Computed values

ωB97M-V/SMD//B3LYP-D4 with no outer waters run on monocation [Ag(C₂H₇NO)₂]⁺ in water solution, distorted T-shaped, singlet, ligand bound by 1 alcohol OH and 2 amine N, protonated at alcohol O and coordinated alcohol O; ligand, in any protonation state: ethanolamine finished: Ag IAO atomic charge = 0.64 e, mean intrinsic atomic orbital charge per ethanolamine ligand = 0.18 e, maximum hydrogen IAO charge = 0.409 e
ωB97M-V/SMD//B3LYP-D4 with no outer waters run on aqueous [Ag(CH2N5)2]⁻, linear, singlet, ligand bound by 2 ring N; ligand, in any protonation state: 5-aminotetrazolate finished: Ag IAO atomic charge = 0.63 e, mean intrinsic atomic orbital charge per 5-aminotetrazolate ligand = -0.81 e, maximum hydrogen IAO charge = 0.336 e